First-principles data

Calculations on Si-site Ga in YScSi₂O₇ (C2, #5) (1 in 6) with vdW-DF-cx yield a total magnetic moment per cell of 1 μB and a highest spin moment of any atom of 0.506 μB.

With rSCAN, we obtain for a neutral Mo-site vacancy (next to 6 S) in ordered MoS₁.₅Se₀.₅ (P-3m1, #164) (36-atom cell) (remark: doubtful: the moment doesn't fit the electron count, so bands are partly filled on this k-mesh) a total magnetic moment per cell of 0.970 μB and a highest spin moment of any atom of 0.123 μB.

Calculations on vanadium-site W in AuAlV₂O₇ (C2, #5) (1 in 6) with PBE yield a total magnetic moment per cell of 0.999 μB and a highest spin moment of any atom of 0.371 μB.

With LDA, we obtain for Hg substituting for In in In2Al2As3P (Fmm2) (10% Hg) (remark: doubtful) a total magnetic moment per cell of 0.451 μB and a highest spin moment of any atom of 0.098 μB.

Calculations on a neutral Ga-site vacancy (next to 2 As and 2 P) in ordered Ga₀.₆Al₀.₄P₀.₈As₀.₂ (Imm2, #44) (30-atom cell) with optB88-vdW (remark: doubtful) yield a total magnetic moment per cell of 0.444 μB and a highest spin moment of any atom of 0.116 μB.

Calculations on Bi-site Cd in a sheet of GeBi₂Te₄ (under +1% of biaxial strain in its plane, 1 in 8) with r²SCAN (remark: doubtful) yield a total magnetic moment per cell of 1 μB.

Calculations on Ru-site Mo in 6H-perovskite LiBa₃Ru₂O₉ (1 in 4) with r²SCAN (remark: not the ground state) yield a total magnetic moment per cell of 8 μB and a highest spin moment of any atom of 1.347 μB.

Calculations on a neutral Li-site vacancy in ordered Na₀.₂₅Li₀.₇₅H (Pm-3m, #221) (32-atom cell) with PW91 (remark: doubtful) yield a total magnetic moment per cell of 0.370 μB and a highest spin moment of any atom of 0.010 μB.